{"formula": "amorphous InGaZnO4", "case": "H atom (of a hydroxyl; nearest O at 0.983 and 1.70 Å; its O has Zn at 1.96 Å (which has 4 O), Zn at 2.14 Å (5 O), Ga at 2.30 Å (6 O)) at interstitial H (charge +1; as a hydroxyl; nearest metals Ga at 2.5 Å, Zn at 2.5 Å, Zn at 2.7 Å, Ga at 2.8 Å and Ga at 3.0 Å)", "xc": "HSE06 on r²SCAN geometries", "remark": "such values missed their lab check, which had only other elements; a learned potential made the glass; includes a lasting rearrangement of the glass", "quadrupolar coupling C_Q(²H) [MHz]": 0.232, "EFG asymmetry parameter η": 0.02}